{"compound": "ordered Mg1.5Zn0.5Pt", "space_group": "Cmmm", "method": "r2SCAN", "plasma frequency [eV]": 6.83, "root mean square (RMS) electron velocity on the Fermi surface [×10⁵ m/s]": 9.78, "electrical resistivity times electron MFP [×10⁻¹⁶ Ω m²]": 10.7, "minimum unscreened plasma frequency [eV]": 6.58, "ħω_p (max) [eV]": 7.00, "ρλ product along the best axis [×10⁻¹⁶ Ω m²]": 10.2}
{"compound": "HfIr6Zn5", "space_group": "Cmmm", "method": "r2SCAN", "plasma frequency [eV]": 5.65, "root mean square (RMS) electron velocity on the Fermi surface [×10⁵ m/s]": 6.84, "electrical resistivity times electron MFP [×10⁻¹⁶ Ω m²]": 11.1, "minimum unscreened plasma frequency [eV]": 5.29, "ħω_p (max) [eV]": 6.13, "ρλ product along the best axis [×10⁻¹⁶ Ω m²]": 9.85}
{"compound": "Ca3AuZn8", "space_group": "R3m", "method": "r2SCAN", "plasma frequency [eV]": 4.39, "root mean square (RMS) electron velocity on the Fermi surface [×10⁵ m/s]": 6.14, "electrical resistivity times electron MFP [×10⁻¹⁶ Ω m²]": 16.4, "minimum unscreened plasma frequency [eV]": 4.38, "ħω_p (max) [eV]": 4.39, "ρλ product along the best axis [×10⁻¹⁶ Ω m²]": 16.3}
{"compound": "La3In2Ge", "space_group": "P-3m1", "method": "r2SCAN", "plasma frequency [eV]": 3.00, "root mean square (RMS) electron velocity on the Fermi surface [×10⁵ m/s]": 4.77, "electrical resistivity times electron MFP [×10⁻¹⁶ Ω m²]": 28.4, "minimum unscreened plasma frequency [eV]": 2.90, "ħω_p (max) [eV]": 3.19, "ρλ product along the best axis [×10⁻¹⁶ Ω m²]": 27.3}